At the transition-state theory on rev-vdW-DF2//r2SCAN+rVV10 (no better than guessing on published processes) level, the initial uptake of tetrakis(dimethylamido)hafnium after the inhibitor (dimethylamino)trimethylsilane (100 Pa; a layer with a one-molecule gap in each cell wherever it stays) on bare W(110) versus amorphous Si3N4 with 4.3 F and 4.3 NH per nm² (precursor at 10 Pa) (remark: this method missed its lab check on sticking probabilities; first steps on ideal surfaces, not a film's selectivity; one patch of a glass that a learned potential made; the limits are for a further step that takes 1 s or no time; the slab has a lower form; this approach missed its lab check on selectivity; uptake on W(110) may be too high) shows a lower limit of log10 of the uptake rate on W(110) over that on fluorinated Si3N4 (150 °C) of 1.5, a lower limit of log10 of the uptake rate on W(110) over that on fluorinated Si3N4 (250 °C) of 3.0, a lower limit of log10 of the uptake rate on W(110) over that on fluorinated Si3N4 (350 °C) of 4.0, a upper limit of log10 of the uptake rate on W(110) over that on fluorinated Si3N4 (150 °C) of 3.1, a upper limit of log10 of the uptake rate on W(110) over that on fluorinated Si3N4 (250 °C) of 4.4 and a upper limit of log10 of the uptake rate on W(110) over that on fluorinated Si3N4 (350 °C) of 5.3.